* rhombohedral Si$_5$O$_{25}$As$_6$ in R-3: r²SCAN calculated energy gap 4.55 eV
* Cs2BiGaGeSe3 in P-1: GGA-PBEsol bulk elastic modulus 12 GPa
* tetragonal ZnSr$_2$N$_2$ in I4/mmm: r2SCAN+rVV10 total magnetic moment per atom 0.00 μB/atom
* trigonal KNa$_2$InP$_2$O$_8$ in P-3: HSE calculated direct band gap 5.96 eV
* trigonal Hf$_9$In$_4$N$_6$ in P-3m1, (0001)-oriented surface: RPBE E$_{ads}$(O) from RPBE 0.45 eV, ΔE$_{ads}$(OH) at the RPBE level 0.16 eV, difference in adsorption energy (O minus OH) calculated with the RPBE functional 0.29 eV
* tetragonal SnPt$_2$Sc$_2$Te in P-4m2, (112)-oriented surface: r²SCAN (remark: on (112), with the saddle 0.21 eV below the gas) dissociative adsorption barrier of gas-phase H$_2$ (r2SCAN) 0 eV
* La6Sc4Al5BO24 in I-4c2: an estimate of Ce³⁺'s light (r2SCAN+U ΔSCF and a learned potential's force constants, scaled to measurement) estimated Ce³⁺ 5d→4f emission energy 1.54 eV
* monoclinic titanium tritelluride in P2$_1$/m, (10-2)-oriented surface: vdW-DF-cx surface energy 0.33 J/m2
* Na5TlCo2Hf2V6O24 in C2/c: r²SCAN E$_{form}$ -2.52 eV/atom
* tetragonal Ga$_4$BaK$_2$Si$_8$Te$_{24}$ in P422: HSE calculated energy gap 0.76 eV
* tetragonal Hg$_2$Pd$_5$Y in I4/mmm: DFT-LDA total magnetic moment per atom 0.00 μB/atom
* hexagonal Al$_6$CoGe$_2$ in P-62m: r²SCAN bulk elastic modulus 95 GPa
* V5Se8 in P-1, (100) surface: GGA-PBEsol surface energy 0.40 J/m2
* aphthitalite (tripotassium sodium disulfate), face: (1 1 2): r²SCAN {112} Wulff area fraction 0.0 %
* orthorhombic SnAu$_4$Pd$_5$ in Cmmm: GGA-PBEsol E$_{form}$ -0.26 eV/atom
* monoclinic Sn$_6$Cu$_3$Ir$_8$Zr$_7$Sc$_3$Li$_4$Sb$_4$ in Pm: r²SCAN E$_{form}$ -0.82 eV/atom
* tetragonal Be$_2$Mo in I4/mmm, (101)-oriented surface: r²SCAN E$_{vac}$ − E$_F$ 4.66 eV
* trigonal Pb$_2$Zr$_5$B$_8$ in P-3m1: r²SCAN elongation of the Wulff shape 1, degree of flatness of the equilibrium particle shape 11.53, Wulff area fraction of the main facet family 86 %, Wulff-shape surface energy Σγ_hkl A$_{hkl}$/ΣA_hkl 0.47 J/m2, sphericity of the equilibrium crystal shape 0.41
* monoclinic copper(II) bisulfate in P2$_1$/c: r2SCAN+U crystal density 2.95 g/cc, energy above the lowest-energy combination of other phases 14 meV per atom
* hexagonal Cu$_3$AgO$_4$ in P-6m2, (11-20)-oriented surface: r²SCAN surface energy 1.03 J/m2
* hexagonal ordered Ba$_{0.5}$Sr$_{0.5}$As in P-62m: r²SCAN E$_{form}$ -1.30 eV/atom
* monoclinic Ta$_2$Cs$_2$Te$_3$S$_3$ in C2: r2SCAN+rVV10 calculated energy gap 0.49 eV
* MgHg4Te5 in I-4m2: r2SCAN+rVV10 bulk elastic modulus 42 GPa
* monoclinic Al$_{35}$BeC$_{26}$As in Cm: r²SCAN V/N 11.6 Å³/atom
* monoclinic ZrScLuCaS$_6$ in C2: r²SCAN E$_{form}$ -2.17 eV/atom
* K2ZnTe2 in Ibam: r2SCAN+rVV10 E$_{form}$ -1.03 eV/atom
* double perovskite InBa$_2$SbO$_6$, (210)-oriented surface: r²SCAN surface energy 1.33 J/m2
* orthorhombic CrLiSiO$_4$ in Pnma: HSE calculated direct band gap 4.56 eV, crystal density 3.75 g/cc, energy above the lowest-energy combination of other phases 26 meV per atom
* LiRa2BiSe in P63/mmc: r2SCAN+rVV10 total magnetic moment per atom 0.00 μB/atom
* orthorhombic Sc$_2$Cu$_2$O$_5$ in Pna2$_1$: r2SCAN+U largest local moment 0.67 Bohr magnetons, magnetisation μ$_{0M}$ 0.00 T, energetic preference for ferromagnetism over the lowest-lying alternative ordering -1 meV per magnetic atom
* tetragonal NbScC$_2$ in I4$_1$/amd, slab: large: r²SCAN (remark: −0.28 eV on another face) difference in adsorption energies (H minus Cl) at the r²SCAN level 0.58 eV
* orthorhombic HgLi$_2$S$_2$ in Pna2$_1$: r2SCAN+rVV10 E$_{form}$ -0.93 eV/atom